First-principles data

Compound	Symmetry	Case	Functional	Remark	Result
amorphous InGaZnO4 of low density (5.53 g/cm³)	-	O atom (bonded to 3 In and 1 Ga at 2.00 to 2.26 Å), defect-free, quenched sample 3	HSE06 on r2SCAN geometries	such values missed their lab check; a learned potential made the glass	¹⁷O quadrupolar coupling constant C_Q -2.70 MHz
neutral Ag atom interacting with a neutral Re atom in vacuum	-	lowest state found, referenced to the free atoms	scalar-relativistic r2SCAN	not checked against measurements; lacks spin-orbit coupling, which matters here	interatomic potential energy U(r) at r = 1.8 Å 7.032 eV; interatomic potential energy U(r) at r = 2 Å 1.919 eV; interatomic potential energy U(r) at r = 2.2 Å -0.231 eV; interatomic potential energy U(r) at r = 2.4 Å -1.036 eV
diamond cubic Si	-	diffusion of interstitial C, path: the lowest for long-range travel, charge 0	HSE06	-	migration barrier 0.76 eV
Y(Hf) substitutional point defect at the 180° domain wall with (010) wall plane in FE orthorhombic Pca2_1 Hf0.5Zr0.5O2	-	with the tetragonal pattern kept and the polar layers in register, cations ordered in planes that alternate along c, at +1% biaxial strain across the polar axis, charge -1, defect at (0, 0, 0) of the non-polar parent's cell, one defect per 53 Å² of wall, wall moving with oxygen staying in its cation tetrahedron	HSE06 on r2SCAN+rVV10 geometries	not checked against measurements; uncorrected for its images' field, which can attract the wall	maximum cumulative energy rise as the domain wall passes the defect, easier direction 0.276 eV; largest overall uphill energy for the domain wall to get past the defect, harder of the two directions 0.280 eV
WSi2	I4/mmm, tetragonal	freestanding 0.45 nm (110) film, 2-layer slab at 300 K, current in the [1-1-1] direction	PBEsol on rescaled r2SCAN geometries	not checked against measurements	ballistic Landauer conductance per width 5.28 G₀/nm; specific ballistic conductance Gb/A 0.901 ×10¹⁵ S/m²; ballistic conductance per area normalized to the bulk value 5.37; bulk-normalized conductivity (CRTA, same τ as bulk) 3.12
Cu(111) (clean surface)	-	HfCl4 adsorbed on a full inhibitor layer of 1,2,4-triazole (bound by triazole → C2H2N3* + ½ H2; 5.4 per nm²), simulation cell cross-section 1.48 nm²	transition-state theory on optB88-vdW//r2SCAN+rVV10	not checked against measurements; with estimated vibrations	Arrhenius Ea for molecular desorption at 250 °C 1.64 eV; log10[k_des,mol (s⁻¹)] at 150 °C -2.7; log10[k_des,mol (s⁻¹)] at 250 °C 1.1; log10[k_des,mol (s⁻¹)] at 350 °C 3.6
WRh3	P63/mmc	-	TASK	not checked against measurements	resistivity–mean free path product for transport along a, constant-λ approximation 11.6 ×10⁻¹⁶ Ω m²; ρ₀λ product along c (constant mean free path approximation) 8.17 ×10⁻¹⁶ Ω m²; orientation-averaged ρ₀λ figure of merit in the constant-mean-free-path approximation 10.2 ×10⁻¹⁶ Ω m²
Ge(100)-(2×1):H with one H per dimer atom	-	reaction Ge-H* + BCl3 → Ge-BCl2* + HCl, simulation cell cross-section 1.28 nm²	ωB97M-V//r2SCAN+rVV10	r2SCAN+rVV10 missed its lab check on barriers	Ea from the adsorbed state 1.54 eV; transition-state energy referenced to the reactants at infinite separation 1.30 eV